- ordered Mg0.25Hg0.25Zn0.5Te (space group P-4m2), [100] axis strained uniaxially by -0.75%: GGA-PBE (remark: without LO-TO splitting) top optical phonon 271 cm-1